Simulation summary

| compound | space group | case | functional | remark | result |
|---|---|---|---|---|---|
| SiO₂/4H-SiC(11̄00) stack | - | C atom (bonded to 1 C at 1.56 Å and 3 Si at 1.90 to 1.95 Å; bonded to the added C; 1.1 Å into the 4H-SiC from the interface) at interstitial C (charge -1; spin moment 1 μB; 0.9 Å into the 4H-SiC from the interface) in a stack | PBEsol ΔSCF on HSE06 geometries | atoms' shifts narrowly missed their lab check; one small model of the interface; includes a wider rearrangement of the stack; atoms move off their sites | contribution of initial-state effects to the carbon 1s XPS shift compared with the same atom without the defect 0.32 eV; final-state contribution to the C 1s core-level shift relative to the same atom without the defect -0.13 eV |
| TiN(111) covered by 2/3 ML O + 1/3 ML OH, both on the N sites that continue the bulk lattice | - | C atom (in C5H14AlO; bonded to 3 H and Al; one of 2 alike) of reacted AlMe2(OiPr) (turned into C5H14AlO (with H from the slab, on O)), coverage = 1.08/nm2 | r2SCAN ΔSCF on r2SCAN+rVV10 geometries | not checked against measurements; an idealized termination; other products may be lower | initial-state part of the C 1s shift (relative to C bonded to 3 H and Al in gaseous AlMe2(OiPr), after adding the adsorbate-free surface's work function) -0.32 eV |
| α-quartz SiO₂(0001) with a geminal silanol density of 9.7 nm⁻² | - | C atom (bonded to 3 H and Al; one of 2 alike) of intact adsorbed AlMe2(OiPr), coverage = 0.70/nm2 | r2SCAN ΔSCF on r2SCAN+rVV10 geometries | not checked against measurements | initial-state part of the C 1s shift (relative to C bonded to 3 H and Al in gaseous AlMe2(OiPr)) -0.35 eV |
| hydroxylated (1̄11) surface of monoclinic HfO₂ with 2.3 terminal and 2.3 bridging OH groups per nm² | - | C atom (bonded to O and Cr; one of 5 alike) of intact adsorbed Cr(CO)6, coverage = 0.76/nm2 | r2SCAN ΔSCF on r2SCAN+rVV10 geometries | not checked against measurements; a bond of the surface opens | ΔBE_i(C 1s) vs. gas-phase Cr(CO)₆, C bonded to O and Cr -0.34 eV |
| 4H-SiC | P63mc | Al on Si's site next to interstitial H, 4H polytype, charge 0, on the Si site with 4 C at 1.88 to 1.89 Å, atom: C with 1 H at 1.10 Å and 3 Si at 1.88 to 1.89 Å, 1.1 Å from the defect | r2SCAN ΔSCF | such values missed their lab check | C 1s BE shift due to initial-state effects, relative to the same lattice site in the pristine bulk 0.56 eV; final-state term of the C 1s CLS (referenced to the equivalent site in the defect-free bulk) 0.09 eV |
| monoclinic ZrO2 | P21/c | Al on Zr's site next to C on O's site, charge +1, on the O site with 3 Zr at 2.05 to 2.16 Å, atom: C with 2 O at 1.44 to 1.49 Å, 1 Al at 1.92 Å and 1 Zr at 2.39 Å, part of the defect | r2SCAN ΔSCF | such values missed their lab check | C 1s initial-state CLS vs. C_i (q = +4) -6.34 eV |
| Mo(110) (clean surface) | - | C atom (bonded to 3 H and Si; one of 3 alike) of intact adsorbed SiMe3F, coverage = 0.89/nm2 | r2SCAN ΔSCF on r2SCAN+rVV10 geometries | not checked against measurements; at best metastable, as a reacted form is lower | initial-state part of the C 1s shift (relative to C bonded to 3 H and Si in gaseous SiMe3F, after adding the adsorbate-free surface's work function) 1.04 eV |
| bare TiO₂ anatase (101) surface | - | C atom (bonded to 2 O and C) of intact adsorbed CF3COOH, coverage = 0.86/nm2 | r2SCAN ΔSCF on r2SCAN+rVV10 geometries | not checked against measurements | initial-state contribution to the C 1s core-level shift relative to C bonded to 2 O and C in gas-phase CF₃COOH 0.61 eV |
| Ru(0001) slab with an ordered (2×2) overlayer of O adatoms in threefold hcp positions (¼ monolayer) | - | C atom (bonded to 3 H and C; one of 2 alike) of intact adsorbed iPrOH, coverage = 0.99/nm2 | r2SCAN ΔSCF on r2SCAN+rVV10 geometries | not checked against measurements | initial-state part of the C 1s shift (relative to C bonded to 3 H and C in gaseous iPrOH, a mean over 2 such atoms, after adding the adsorbate-free surface's work function) 1.13 eV |
| bare (010) surface of NiSi (space group Pnma, b < a and b < c) | - | C atom (bonded to 3 H and Al) of intact adsorbed AlMeCl2, coverage = 0.89/nm2 | r2SCAN ΔSCF on r2SCAN+rVV10 geometries | not checked against measurements; the thin slab distorts; the surface is metastable, as it has a lower form; at best metastable, as a reacted form is lower | initial-state part of the C 1s shift (relative to C bonded to 3 H and Al in gaseous AlMeCl2, after adding the adsorbate-free surface's work function) -0.45 eV |